DD-r²SCAN predicts that Ga(In)-W(In) in bixbyite indium(III) oxide (space group Ia-3) (most favourable atomic arrangement for each defect charge) (remark: not checked against measurements) has a relaxation volume in charge state +3 with the Fermi level at the valence band maximum of -7.3 Å³, a relaxation volume ΔV_rel of the +3 charge state, Fermi energy at the conduction band edge of 9.8 Å³, a lower bound over defect orientations of the formation energy change per unit tensile biaxial strain in the (001) plane, charge +3, Fermi level at VBM of 70 meV/%, an upper bound over defect orientations of the formation energy change per unit tensile biaxial strain in the (001) plane, charge +3, Fermi level at VBM of 93 meV/%, a lowest slope of formation energy vs. tensile strain among defect orientations, uniaxial stress along [110], charge +3, Fermi level at the valence band maximum of 17 meV/% and a maximum strain derivative of the defect formation energy over orientations, uniaxial tension along [110], charge state +3, Fermi level at the VBM of 36 meV/%. rev-vdW-DF2 predicts that the reaction CH3OH* → CH2OH* + H* on Rh(111) precovered with 1.9 acac per nm² (1.57 nm² cell, acac: acetylacetonate) (remark: this method missed its lab check on clean surfaces' barriers; the barrier may be too high, as the path starts above the reactants' lowest state; the clean surface's cell may differ in width) has a difference in gas-referenced transition-state energy between the covered and clean surfaces (covered − clean) of -0.21 eV. r²SCAN+rVV10 predicts that initially bare Si-Co-Si-trilayer-terminated CoSi2(111) after adsorption of 24.6 O per nm² (in-plane supercell area: 1.10 nm2) (remark: a rebuilt layer, which a real surface needn't reach; from a provisional projection; the slab may be too thin) has a baseline mean ICOHP per surviving Si–Co back bond, prior to modification, surface Si that goes on to bond 1 added O of -1.81 eV and a mean ICOHP of remaining silicon–cobalt back bonds after the modification at surface Si attached to 1 added O of -2.29 eV. LDA gives RP Ba5Ti4O13 (stress-free, space group Fmm2, the ideal Ruddlesden-Popper cell's axes a ≤ b) (remark: the same calculation in r2SCAN+rVV10 missed its lab check; the cell is polar, so this may be a frozen ferroelectric's response) a soft TO mode frequency for E ∥ a of 131 cm^-1, a soft-mode frequency (E ∥ b) of 131 cm^-1, an ω_soft (E ∥ c) of 105 cm^-1, a Δε_soft/ε_ion along a of 0.56, a relative contribution of the soft mode to the lattice dielectric constant along b of 0.56 and a c-axis soft-mode contribution normalized to the c-axis ionic dielectric constant of 0.14. LC-ωPBE-D3(BJ)/SMD//B3LYP-D4 gives Si(GeH3)3-GeH3 + NH4⁺/F⁻ (aqueous Si–Ge cleavage, SiGe cluster model) (1 M pre-complexed etchant, +3 explicit H2O, associative route) (remark: this method missed its lab check; ωB97M-V's barriers for Ge and SiGe are far above those from measured etch rates) a maximum Gibbs energy rise from the reactants or any minimum to a later transition state at 25 °C of 137.8 kJ mol⁻¹ and a log10 of the Eyring rate constant per bond (s⁻¹) at 25 °C and 1 M preassociated etchant of -11.4. r²SCAN gives an O atom (bonded to 2 In and 1 Ga; 2.52 Å from the defect) at an O vacancy (charge +2; the missing O was bonded to 2 In and 2 Ga; nearest metals Ga at 2.1 Å, In at 2.3 Å, Ga at 2.4 Å, In at 2.7 Å and Ga at 3.3 Å) in amorphous oxide with a metal composition of In:Ga:Zn = 2:3:1 (remark: not checked against measurements; a learned potential made the glass; without the cell's charged background, about 0.2 eV higher per unit of positive charge; with the core hole its sign may differ) an initial-state ΔBE(O 1s) vs. the O mean in the defect-free film of 0.21 eV and an initial-state ΔBE(O 1s) vs. the same atom without the defect of 0.59 eV. r²SCAN+rVV10 gives the etch step (*C)3Si(OH) + H2O(g) → (*C)2Si(OH)2 + *CH (H2O breaking the Si-C back bond) on H/4H-SiC(0001) at a coverage of one H on every surface Si site (lateral cell size: 0.98 nm²) (remark: this method missed its lab check on barriers; on the hexagonally stacked one of this polytype's two terraces) an activation energy from the adsorbed state of 3.08 eV, a transition-state energy minus the sum of the isolated reactant energies of 2.69 eV and a reverse barrier height of 1.37 eV. PBEsol ΔSCF on HSE06 geometries gives an N atom (bonded to 1 Si at 1.76 Å and 3 Ga at 1.93 to 2.00 Å; 2.0 Å from the defect's centre; 0.9 Å into the GaN from the interface) at a Ga dangling bond (backed by three N) (charge 0; spin moment 1 μB; 0.7 Å into the GaN from the interface) in a stack of GaN(1-100) with an overlayer of SiO2 (remark: atoms' shifts narrowly missed their lab check; one small model of the interface; the mean of any spin-split line) a defect-induced shift in the N 1s binding energy of the same atom of -0.03 eV. r²SCAN gives a Zn(Mg) center in MgO (magnesia) (net magnetization 1 μB (q = +1), 0 μB (q = 0)) (remark: one charge would lose its carrier to a band; such energies were too low in their lab check) a vertical optical emission energy, conduction band to defect, charge +1 before capture of 5.26 eV and an E_abs for hole photoemission to the valence band from q = +1 (vertical) of 0.43 eV. optB86b-vdW on r²SCAN geometries gives an Au(Mo) center in Mo3Si (trimolybdenum silicide) (space group Pm-3n) (remark: not checked against measurements) an Au impurity formation energy, referenced to bulk Au and bulk Mo of 2.75 eV. r²SCAN+rVV10 predicts that a free-standing (001) film of 6 cation layers cut from α-PbO2-type (Pbcn) SnO2 (indexed on a 4.7 × 5.7 × 5.2 Å cell, bare) (remark: this method missed its lab check) has an interlayer relaxation between cation layers 1 and 2 relative to the bulk (numbered from the surface, averaged over both faces) of 0.4 %, an interlayer relaxation between cation layers 2 and 3 relative to the bulk (numbered from the surface, averaged over both faces) of 1.8 % and an interlayer relaxation between cation layers 3 and 4 relative to the bulk (numbered from the surface, averaged over both faces) of -0.6 %. r²SCAN predicts that P_Mo at the coincidence interface of tetragonal MoSi2(110) with 3C-SiC(111) terminated by Si (0.71 nm² of interface per solute atom, surface cell ratio 4:9, relative rotation 0.1°, residual SiC strain -2% / -2.3%) (remark: not checked against measurements; an idealized interface, with no sites tried inside the SiC) has an E_seg at the most stable segregation site, relative to a substitutional site in bulk MoSi2 (negative if bound) of -3.50 eV. r²SCAN+rVV10 gives the removal of one surface atom as SrBr2(g) on tetragonal SrTiO3(001) with SrO termination, initially bare, after uptake of 7.4 HBr/nm² (in-plane supercell area: 1.21 nm2) (remark: not checked against measurements; a rebuilt layer, which a real surface needn't reach; an upper bound) an energy required for removal at the least strongly held site found, any ligands being taken from the surface of 3.53 eV. r²SCAN gives an In atom (bonded to 6 O; 3.07 Å from the defect) at an O vacancy holding one H (charge -1; as H on metal; the missing O was bonded to 2 In and 2 Zn; nearest metals Zn at 1.9 Å, In at 1.9 Å, Zn at 2.4 Å, In at 2.6 Å and Zn at 3.0 Å) in amorphous indium zinc oxide with an atomic In:Zn ratio of 1:2 (remark: not checked against measurements; a learned potential made the glass; it may ionize in a larger cell; metals trap two of the electrons, and in HSE06 such forms are almost never as stable as charge +1; without the cell's charged background, about 0.2 eV higher per unit of positive charge; with the core hole its sign may differ) an initial-state ΔBE(In 1s) vs. the In mean in the defect-free film of -0.39 eV and an initial-state ΔBE(In 1s) vs. the same atom without the defect of -0.12 eV. HSE06 on r²SCAN geometries predicts that GaN (P63mc) with Zr on 2.78% of the Ga sites (1.2×10²¹ cm⁻³) (periodic array of neutral dopants, at the undoped r2SCAN lattice, no spin-orbit coupling) (remark: this method missed its lab check) has a cc component of the optical mass tensor for undoped host bands rigidly filled to the same electron density of 0.413 m0 and an in-plane (⊥ c) electron optical mass for the rigid-band host at equal carrier concentration of 0.465 m0. rev-vdW-DF2 predicts that AbA BcB-stacked Janus bilayer MoSSe (S-Mo-Se/Se-Mo-S) (2 GPa pressure applied perpendicular to the layers, first letter is the lowest site, anion sites in capitals) (remark: not checked against measurements; sensitive to the choice of valence shells) has a van der Waals gap (distance between facing atomic planes) of 3.001 Å.